Simulation summary

## C12H16Te2 in P21
r²SCAN+rVV10 results
formation energy: 0.10 eV/atom